At the r2SCAN+rVV10 level, the reaction O-SnCl3* + NH3 → O-SnCl2(NH2)* + HCl (co-reactant's ligand exchange; following O-H* + SnCl4 → O-SnCl3* + HCl; the grafted Sn is bonded to one O of the surface) on (101)-oriented alpha-cristobalite SiO$_{2}$ with a silanol number of 4.9 OH/nm2 (all single silanols) (1.63 nm² cell) (remark: charges from the smooth valence density) shows a transition-state Bader charge of the reacting oxygen atom of -1.47 e, a transition-state Bader charge of the reacting tin atom of 2.17 e, a transition-state Bader charge of the reacting chlorine atom of -0.53 e and a transition-state Bader charge of the reacting nitrogen atom of -1.37 e.